Calculated properties

At the revPBE+SOC level, a 2D sheet of indium monotelluride (InTe) (in-plane uniaxial ε = +0.5%, ⊥ shortest lattice translation) shows a calculated energy gap of 1.24 eV.
According to HSE06@PBE, cubic sodium orthoantimonate (Na3SbO4) [P-43n, cubic] (-2% (111) biaxial strain) has a calculated energy gap of 4.06 eV.
According to PBE+rVV10L, monoclinic VTaC2 [P2/m, monoclinic] has a calculated energy gap of 0.00 eV.
At the DFT (LDA) level, cubic BaCrO3 [Pm-3m, cubic] (using the BaMoO3 cell parameters) shows a calculated energy gap of 0.00 eV.
According to DFT (LDA), rhombohedral AlBN2 [R32, rhombohedral] has a calculated energy gap of 0.99 eV.
At the DFT-r2SCAN level, Pb2BiTaO6 [Fm-3m] shows a calculated energy gap of 0.81 eV.
According to rSCAN, monoclinic PdNiSi2 [P21/m, monoclinic] (+0.75% (001) biaxial strain) has a calculated energy gap of 0.00 eV.
According to PBE+D3(BJ), CsCl-type CsH [Pm-3m] has a calculated energy gap of 2.61 eV. In the lab, CsH (Fm-3m) shows a band gap of 4.4 eV (at zero pressure).
According to DFT-PBEsol, a sheet of PtSe2 (+1% uniaxial strain in its plane, at right angles to a shortest lattice vector, other dimensions held) has a calculated energy gap of 1.33 eV.
According to revTPSS, tetragonal YSc2In2N5 [I4mm, tetragonal] has a calculated energy gap of 0.60 eV.
At the DFT (LDA) level, TiMoCo6 [P-6m2] (-2.4% biaxial strain in the (0001) plane) shows a calculated energy gap of 0.00 eV.
According to GW (G0W0 from PBE), cubic ordered Sn0.5Si0.5O2 [F-43m, cubic] (using the TiSiO4 cell parameters) has a calculated energy gap of 6.79 eV.